Calculated properties

- C13H9BrN2O2 [P21]: r2SCAN+rVV10 hole effective mass along b 4.4 m0, a-axis hole effective mass 7.9 m0
- LaZn3N3 [P63/mmc]: r²SCAN m_h (∥ ab) 0.71 m0, hole effective mass along c 4.6 m0
- C18H12BrNO3 [P1]: r2SCAN+rVV10 hole mass 11° off [01−1] 12 m0, hole mass 15° off [011] 20 m0
- PuRbH2Cl8 [P-1]: r2SCAN+rVV10 m_h at 20° to [100] 3.1 m0, hole mass 20° off [1−10] 5.0 m0
- Hg2Mo2O7 [P2/c]: r²SCAN hole effective mass along b 1.2 m0, m_h at 20° to [100] 4.4 m0, hole effective mass at 20° from the c* axis 9.7 m0
- CdBaPH [R-3m]: r²SCAN m_h (∥ ab) 0.35 m0, hole effective mass along c 3.8 m0
- TlCoVS3 [P21/m]: r²SCAN hole effective mass along b 1.2 m0, a-axis hole effective mass 5.7 m0
- AuLiNa2Se2 [Ibam]: r²SCAN a-axis hole effective mass 0.97 m0, hole effective mass along b 2.3 m0, hole effective mass along c 3.5 m0
- AlSc3Se6 [Cmc21]: r²SCAN a-axis hole effective mass 0.28 m0, hole effective mass along c 1.5 m0, hole effective mass along b 4.0 m0
- Ag4SiP8 [I41/a]: r²SCAN m_h (∥ ab) 0.70 m0, hole effective mass along c 1.1 m0
- C6H10N18O4 [P21/c]: r2SCAN+rVV10 hole effective mass along b 2.1 m0, hole mass 25° off [10−1] 16 m0
- zirconium disulfide [P21/m]: r²SCAN hole effective mass at 3° from the c* axis 0.56 m0, hole effective mass along b 0.70 m0, m_h at 3° to [100] 1.1 m0
- C12H16B2CaO6 [P-1]: r2SCAN+rVV10 a-axis hole effective mass 7.7 m0, hole effective mass m_h* at 6° from [010] 21 m0, hole effective mass at 6° from the c* axis 48 m0
- MnPb3Br8 [C222]: r2SCAN+U+rVV10 hole effective mass along c 0.27 m0, a-axis hole effective mass 0.28 m0, hole effective mass along b 10 m0
- Pr4O4S3 [Amm2]: r²SCAN hole effective mass along b 0.62 m0, hole effective mass along c 3.1 m0, a-axis hole effective mass 3.2 m0
- Zr2(PO4)2(SO4) [Cc]: r²SCAN hole effective mass along c 2.3 m0, hole effective mass along b 17 m0
- TiMgN2 [I41/amd]: r²SCAN m_h (∥ ab) 0.69 m0, hole effective mass along c 0.37 m0
- Cs3La2ErTe6 [C2/m]: r2SCAN+rVV10 a-axis hole effective mass 0.52 m0, hole effective mass along b 0.54 m0, hole effective mass perpendicular to the ab plane 3.0 m0
- PuRbO3Cl [P21/m]: r²SCAN hole effective mass along b 11 m0
- ErMo(CN)8·4H2O [P4/nmm]: r2SCAN+rVV10 m_h (∥ ab) 48 m0, hole effective mass along c 9.3 m0
- YLaTe3 [Cmcm]: r2SCAN+rVV10 hole effective mass along c 0.24 m0, hole effective mass along b 0.78 m0, a-axis hole effective mass 0.93 m0
- YNaRb2Cl6 [P21/c]: r2SCAN+rVV10 hole effective mass perpendicular to the ab plane 3.9 m0, hole effective mass along b 7.0 m0, a-axis hole effective mass 7.1 m0
- C18H13NO2 [P-1]: r2SCAN+rVV10 m_h at 13° to [100] 4.2 m0, hole effective mass at 15° from the normal to the ac plane 5.0 m0, hole effective mass m_h* at 9° from [001] 18 m0
- SrScO(AsO4) [C2/c]: r²SCAN hole effective mass along c 0.45 m0